Computed values

r²SCAN gives Sc3Rh2PdSn3 (space group P-62m) a lightness (L*) of 76, a CIELAB a* of 1, a CIE b* of 2 and a C* (CIELAB color) of 2.

r²SCAN gives Au₅Sc₃ (space group P-62m, No. 189) a lightness (L*) of 79, a CIELAB a* of -7, a CIE b* of 8 and a C* (CIELAB color) of 11.

r²SCAN gives ScFe2Ge2 (space group I4/mmm) a lightness (L*) of 75, a CIELAB a* of 3, a CIE b* of 6 and a C* (CIELAB color) of 7.

r²SCAN gives Y2RhPt3Ge4 (space group P-4m2) a lightness (L*) of 76, a CIELAB a* of 3, a CIE b* of 9 and a C* (CIELAB color) of 9.